First-principles data

DFT (PBEsol) gives substitutional sulfur on the tellurium site (S_Te) in RbGdTe4 (space group P4/nbm) (1 in 16) an a of 6.702 angstrom, a c lattice constant of 9.067 angstrom, a mean dopant–neighbour distance over the 3 closest atoms of 2.721 angstrom and a lattice volume change on a per-atom basis of -1.829 %.
DFT (PBEsol) gives substitutional nickel on the rhodium site (Ni_Rh) in MnRhSi (space group Pnma) (12.5% Ni) an a of 5.830 angstrom, a lattice parameter b of 3.742 angstrom, a c lattice constant of 7.144 angstrom, a mean dopant–neighbour distance over the 4 closest atoms of 2.309 angstrom and a lattice volume change on a per-atom basis of -1.688 %.
DFT (r2SCAN) gives InAu3Sn (space group Pmmn) an a of 3.908 angstrom, a lattice parameter b of 5.597 angstrom, a c lattice constant of 9.768 angstrom, a ρ of 12.81 g/cm3, an average nearest-neighbour interatomic distance of 2.793 angstrom and a smallest interatomic separation of 2.776 angstrom.
DFT (r2SCAN) gives substitutional strontium on the barium site (Sr_Ba) in rock salt barium polonide (1 in 16) an a of 7.182 angstrom, a mean dopant–neighbour distance over the 6 closest atoms of 3.523 angstrom and a lattice volume change on a per-atom basis of -0.839 %.
hybrid DFT (HSE06) predicts that Sc substituting for Y in YCuSe2 (space group P21/c) (1 in 8) has an a of 6.626 angstrom, a lattice parameter b of 7.260 angstrom, a c lattice constant of 7.018 angstrom, a mean dopant–neighbour distance over the 11 closest atoms of 3.068 angstrom and a lattice volume change on a per-atom basis of -1.119 %.
DFT (r2SCAN) gives substitutional germanium on the indium site (Ge_In) (site 1 of 5) in In5AlP4Sb2 (space group P1) (1 in 20) an a of 4.290 angstrom, a lattice parameter b of 7.401 angstrom, a c lattice constant of 11.28 angstrom, a mean dopant–neighbour distance over the 4 closest atoms of 2.498 angstrom and a lattice volume change on a per-atom basis of -0.260 %.
DFT (r2SCAN) gives substitutional phosphorus on the nitrogen site (P_N) (site 2 of 2) in Zr8Al4CN3 (space group P-3m1) (1 in 9) an a of 3.293 angstrom, a c lattice constant of 28.89 angstrom, a mean dopant–neighbour distance over the 6 closest atoms of 2.440 angstrom and a lattice volume change on a per-atom basis of 1.921 %.
DFT (r2SCAN) gives Ba2ZrTaO6 (space group Fm-3m) an a of 8.297 angstrom, a ρ of 7.474 g/cm3, an average nearest-neighbour interatomic distance of 2.216 angstrom and a mean interatomic distance between barium and its 12 nearest neighbouring atoms of 2.934 angstrom.
DFT (r2SCAN) gives substitutional ruthenium on the cobalt site (Ru_Co) (site 4 of 7) in IrRh6Co7 (space group P3m1) (14.3% Ru) an a of 2.649 angstrom, a c lattice constant of 29.38 angstrom, a mean dopant–neighbour distance over the 12 closest atoms of 2.630 angstrom and a lattice volume change on a per-atom basis of 1.431 %.
DFT (r2SCAN) gives Sb substituting for In in TlSe-type InGaTe2 (space group I4/mcm) (1 in 8) an a of 8.546 angstrom, a c lattice constant of 6.731 angstrom and a lattice volume change on a per-atom basis of -0.753 %.
DFT (r2SCAN) gives Pb substituting for Ge in CaB2GeO6 (space group R-3) (1 in 4) an a of 4.763 angstrom, a c lattice constant of 15.92 angstrom, a mean dopant–neighbour distance over the 6 closest atoms of 2.130 angstrom and a lattice volume change on a per-atom basis of 4.212 %.
DFT (r2SCAN) predicts that LaCrAs2 (space group R-3m) has an a of 4.073 angstrom, a c lattice constant of 18.57 angstrom, a ρ of 6.363 g/cm3, an average nearest-neighbour interatomic distance of 2.737 angstrom and a smallest interatomic separation of 2.646 angstrom.